DFT results

cubic nickel disilicide in Fm3̄m, randomly placed interstitial C atoms, 12.1 per 100 lattice sites, atoms at rest, averaged over directions; PBEsol + Kubo-Greenwood (remark: not checked against measurements; the lattice partly rebuilt itself on relaxing; a cell changed shape, which a film might not allow); residual resistivity ρ_0: 230 uOhm cm; ratio of residual resistivity ρ_0 to defect content: 19 μΩ cm per % of sites
OsAl in Pm-3m, randomly placed Os atoms on Al sites, 6.1 per 100 lattice sites, or 12% of the Al sites, atoms at rest, averaged over directions; LDA + Kubo-Greenwood on PBEsol geometries (remark: not checked against measurements; run without spin, though such a defect may be magnetic; spin-orbit coupling, which is left out, would probably raise it); residual resistivity ρ_0: 50.3 uOhm cm; ratio of residual resistivity ρ_0 to defect content: 8.2 μΩ cm per % of sites
orthorhombic titanium monosilicide in Pnma, randomly placed Si atoms on Ti sites, 3.1 per 100 lattice sites, or 6% of the Ti sites, atoms at rest, averaged over directions; r²SCAN + Kubo-Greenwood on PBEsol geometries (remark: not checked against measurements; may be somewhat high, as the method gives the perfect crystal a resistivity too; the host has few or slow carriers, so it may be off severalfold); residual resistivity ρ_0: 138 uOhm cm; ratio of residual resistivity ρ_0 to defect content: 44 μΩ cm per % of sites
cubic hafnium nitride in Fm3̄m, randomly placed C atoms on N sites, 5.8 per 100 lattice sites, or 12% of the N sites, atoms at rest, averaged over directions; PBEsol + Kubo-Greenwood (remark: not checked against measurements); residual resistivity ρ_0: 3.4 uOhm cm; ratio of residual resistivity ρ_0 to defect content: 0.59 μΩ cm per % of sites
orthorhombic dinickel silicide in Pnma, randomly placed Si atoms on Ni sites, 6.2 per 100 lattice sites, or 9% of the Ni sites, atoms at rest, averaged over directions; PBEsol + Kubo-Greenwood (remark: not checked against measurements); residual resistivity ρ_0: 72.4 uOhm cm; ratio of residual resistivity ρ_0 to defect content: 12 μΩ cm per % of sites
orthorhombic titanium disilicide in Fddd, randomly placed Ti atoms on Si sites, 11.9 per 100 lattice sites, or 18% of the Si sites, atoms at rest, averaged over directions; r²SCAN + Kubo-Greenwood on PBEsol geometries (remark: not checked against measurements; a cell changed shape, which a film might not allow); residual resistivity ρ_0: 169 uOhm cm; ratio of residual resistivity ρ_0 to defect content: 14 μΩ cm per % of sites
cubic copper in Fm3̄m, randomly placed Cl atoms on Cu sites, 2.9 per 100 lattice sites, atoms at rest, averaged over directions; LDA + Kubo-Greenwood on PBEsol geometries (remark: not checked against measurements); residual resistivity ρ_0: 20.4 uOhm cm; ratio of residual resistivity ρ_0 to defect content: 7.1 μΩ cm per % of sites
Mo in Im-3m, randomly placed interstitial O atoms, 12.0 per 100 lattice sites, atoms at rest, averaged over directions; PBEsol + Kubo-Greenwood (remark: not checked against measurements); residual resistivity ρ_0: 73.7 uOhm cm; ratio of residual resistivity ρ_0 to defect content: 6.1 μΩ cm per % of sites
cubic nickel monoaluminide in Pm3̄m, randomly placed Ni vacancies, 11.8 per 100 lattice sites, or 24% of the Ni sites, atoms at rest, averaged over directions; LDA + Kubo-Greenwood on PBEsol geometries (remark: not checked against measurements); residual resistivity ρ_0: 37.2 uOhm cm; ratio of residual resistivity ρ_0 to defect content: 3.2 μΩ cm per % of sites
tetragonal ditungsten nitride in I4₁/amd, randomly placed Si atoms on W sites, 3.1 per 100 lattice sites, or 5% of the W sites, atoms at rest, averaged over directions; r²SCAN + Kubo-Greenwood on PBEsol geometries (remark: not checked against measurements; many defects may have changed form on relaxing); residual resistivity ρ_0: 75.9 uOhm cm; ratio of residual resistivity ρ_0 to defect content: 24 μΩ cm per % of sites
cubic titanium carbide in Fm3̄m, randomly placed Cl atoms on C sites, 12.0 per 100 lattice sites, or 24% of the C sites, atoms at rest, averaged over directions; PBEsol + Kubo-Greenwood (remark: not checked against measurements); residual resistivity ρ_0: 132 uOhm cm; ratio of residual resistivity ρ_0 to defect content: 11 μΩ cm per % of sites
amorphous Ta48Al12C40, melt-quenched, atoms at rest; PBEsol + Kubo-Greenwood (remark: the same calculation in r2SCAN missed its lab check on glasses; some light atoms bonded to each other; one sample is partly crystalline; a learned potential made the glass); residual resistivity: 202 uOhm cm
cubic ruthenium aluminide in Pm3̄m, randomly placed Ru atoms on Al sites, 2.8 per 100 lattice sites, or 6% of the Al sites, atoms at rest, averaged over directions; PBEsol + Kubo-Greenwood (remark: not checked against measurements; run without spin, though such a defect may be magnetic); residual resistivity ρ_0: 24.4 uOhm cm; ratio of residual resistivity ρ_0 to defect content: 8.6 μΩ cm per % of sites
hexagonal titanium in P6₃/mmc, randomly placed interstitial C atoms, 3.1 per 100 lattice sites, atoms at rest, averaged over directions; r²SCAN + Kubo-Greenwood on PBEsol geometries (remark: not checked against measurements; the extrapolation to zero broadening is over 20% unsure); residual resistivity ρ_0: 43.4 uOhm cm; ratio of residual resistivity ρ_0 to defect content: 14 μΩ cm per % of sites
TiAl with an amorphous structure, melt-quenched, atoms at rest; r²SCAN + Kubo-Greenwood on PBEsol geometries (remark: this method missed its lab check on glasses; a learned potential made the glass); residual resistivity: 194 uOhm cm
Rh₃₅Al₆₅ with an amorphous structure, melt-quenched, atoms at rest; r²SCAN + Kubo-Greenwood on PBEsol geometries (remark: this method missed its lab check on glasses; a learned potential made the glass); residual resistivity: 215 uOhm cm
cubic titanium nitride in Fm3̄m, randomly placed C atoms on N sites, 12.0 per 100 lattice sites, or 24% of the N sites, atoms at rest, averaged over directions; LDA + Kubo-Greenwood on PBEsol geometries (remark: not checked against measurements); residual resistivity ρ_0: 7.2 uOhm cm; ratio of residual resistivity ρ_0 to defect content: 0.60 μΩ cm per % of sites
hexagonal ruthenium in P6₃/mmc, randomly placed interstitial N atoms, 12.0 per 100 lattice sites, atoms at rest, averaged over directions; LDA + Kubo-Greenwood on PBEsol geometries (remark: not checked against measurements); residual resistivity ρ_0: 52.3 uOhm cm; ratio of residual resistivity ρ_0 to defect content: 4.4 μΩ cm per % of sites
cubic tungsten in Im3̄m, randomly placed interstitial N atoms, 6.0 per 100 lattice sites, atoms at rest, averaged over directions; LDA + Kubo-Greenwood on PBEsol geometries (remark: not checked against measurements; spin-orbit coupling, which is left out, would probably raise it); residual resistivity ρ_0: 39.9 uOhm cm; ratio of residual resistivity ρ_0 to defect content: 6.6 μΩ cm per % of sites
W₃₆Si₂₄N₄₀ with an amorphous structure, melt-quenched, atoms at rest; PBEsol + Kubo-Greenwood (remark: the same calculation in r2SCAN missed its lab check on glasses; the true value may be far higher, owing to localization; such Si-rich glasses come out far too low; a learned potential made the glass); residual resistivity: 409 uOhm cm
Al₈Mo₃ with an amorphous structure, melt-quenched, atoms at rest; r²SCAN + Kubo-Greenwood on PBEsol geometries (remark: this method missed its lab check on glasses; a learned potential made the glass); residual resistivity: 292 uOhm cm
cubic cobalt monosilicide in P2₁3, randomly placed interstitial C atoms, 3.1 per 100 lattice sites, atoms at rest, averaged over directions; r²SCAN + Kubo-Greenwood on PBEsol geometries (remark: not checked against measurements; unreliable and perhaps mostly an artifact, as the method gives even the perfect crystal a sizable resistivity; the host has few or slow carriers, so it may be off severalfold; the interstitials may not be on their most stable site; another site could change it twofold or more); residual resistivity ρ_0: 417 uOhm cm; ratio of residual resistivity ρ_0 to defect content: 130 μΩ cm per % of sites
hexagonal niobium disilicide in P6₂22, randomly placed Si atoms on Nb sites, 12.2 per 100 lattice sites, or 37% of the Nb sites, atoms at rest, averaged over directions; LDA + Kubo-Greenwood on PBEsol geometries (remark: not checked against measurements; the lattice partly rebuilt itself on relaxing); residual resistivity ρ_0: 181 uOhm cm; ratio of residual resistivity ρ_0 to defect content: 15 μΩ cm per % of sites
CoAl with an amorphous structure, melt-quenched, begun with parallel moments, atoms at rest, two spin channels in parallel; LDA + Kubo-Greenwood on PBEsol geometries (remark: the same calculation in PBEsol missed its lab check on glasses; spin mixing could raise it; a learned potential made the glass); residual resistivity: 167 uOhm cm
hexagonal cobalt in P6₃/mmc, randomly placed Si atoms on Co sites, 3.1 per 100 lattice sites, begun with parallel moments, atoms at rest, averaged over directions, two spin channels in parallel; LDA + Kubo-Greenwood on PBEsol geometries (remark: not checked against measurements; the extrapolation to zero broadening is over 20% unsure; spin mixing could raise it; functionals differ widely on it); residual resistivity ρ_0: 11.8 uOhm cm; ratio of residual resistivity ρ_0 to defect content: 3.8 μΩ cm per % of sites
cubic rhodium in Fm3̄m, randomly placed interstitial C atoms, 12.0 per 100 lattice sites, atoms at rest, averaged over directions; PBEsol + Kubo-Greenwood (remark: not checked against measurements); residual resistivity ρ_0: 18.2 uOhm cm; ratio of residual resistivity ρ_0 to defect content: 1.5 μΩ cm per % of sites
cubic AlMo₃ in Pm3̄n, randomly placed Al vacancies, 12.0 per 100 lattice sites, or 48% of the Al sites, atoms at rest, averaged over directions; LDA + Kubo-Greenwood on PBEsol geometries (remark: not checked against measurements); residual resistivity ρ_0: 88.1 uOhm cm; ratio of residual resistivity ρ_0 to defect content: 7.4 μΩ cm per % of sites
orthorhombic nickel monosilicide in Pnma, randomly placed interstitial N atoms, 12.0 per 100 lattice sites, atoms at rest, averaged over directions; PBEsol + Kubo-Greenwood (remark: not checked against measurements; a cell changed shape, which a film might not allow); residual resistivity ρ_0: 190 uOhm cm; ratio of residual resistivity ρ_0 to defect content: 16 μΩ cm per % of sites
Ta₃₀Si₄₅N₂₅ with an amorphous structure, melt-quenched, atoms at rest; LDA + Kubo-Greenwood on PBEsol geometries (remark: the same calculation in r2SCAN missed its lab check on glasses; such Si-rich glasses come out far too low; a learned potential made the glass); residual resistivity: 262 uOhm cm
Ru₅₄Ta₃₆N₁₀ with an amorphous structure, melt-quenched, atoms at rest; PBEsol + Kubo-Greenwood (remark: the same calculation in r2SCAN missed its lab check on glasses; a learned potential made the glass); residual resistivity: 151 uOhm cm
amorphous FeSi2, melt-quenched, begun with parallel moments, atoms at rest, two spin channels in parallel; r²SCAN + Kubo-Greenwood on PBEsol geometries (remark: the same calculation in PBEsol missed its lab check on glasses; the cells have too few levels near the Fermi level for a sure extrapolation; spin mixing could raise it; the true value may be far higher, owing to localization; it may even be an insulator; such Si-rich glasses come out far too low; functionals differ widely on it; some moments ended antiparallel, which may not be the lowest order; this functional tends to overestimate metals' moments; a learned potential made the glass); residual resistivity: 1100 uOhm cm
tetragonal Al₃Ru₂ in I4/mmm, randomly placed Al atoms on Ru sites, 12.0 per 100 lattice sites, or 30% of the Ru sites, atoms at rest, averaged over directions; r²SCAN + Kubo-Greenwood on PBEsol geometries (remark: not checked against measurements; the true value may be far higher, owing to localization); residual resistivity ρ_0: 354 uOhm cm; ratio of residual resistivity ρ_0 to defect content: 30 μΩ cm per % of sites